Simulation summary

crystal, symmetry, theory, result
ordered ZnSe₀.₂₅S₀.₇₅, P4̄3m, r²SCAN, B0 75 GPa
C2 Ga1 S1 Ta4, P6̄m2, r²SCAN, carbon 2p occupation number per atom 3.3; centroid of the occupied C 2p PDOS (EF = 0) -5.57 eV; sulfur 3p occupation number per atom 4.5; centroid of the occupied S 3p PDOS (EF = 0) -6.43 eV
Y2AuAl, P4/mmm, r²SCAN, cell volume per atom 24 Å³/atom
Cs1 Ga1 Te2, C2/c, r2SCAN+rVV10, single-crystal elastic constant C46 0.0 GPa
Gd2 O6 S1, C2/c, r2SCAN shifted to the HSE06 gap, direct-transition absorption onset at α = 1 × 10⁴ cm⁻¹ 7.05 eV; calculated absorption onset relative to the band gap 0.11 eV; direct-transition absorption onset at α = 10 × 10⁴ cm⁻¹ 7.12 eV; coefficient of direct absorption for 589 nm light 0.00 per μm; η_max of an ideal 0.5 μm thick solar cell (direct transitions only) 0.0 %
As6 Nb5 Ti5, Amm2, r²SCAN, real part of the relative permittivity at 633 nm -1.2; imaginary part of the relative permittivity at 633 nm 25
NaCaMnO4, Cmcm, r2SCAN+U, electron effective mass along a 1.6 mₑ
CdGaCl3, Pnma, r2SCAN+rVV10, cell volume per atom 25 Å³/atom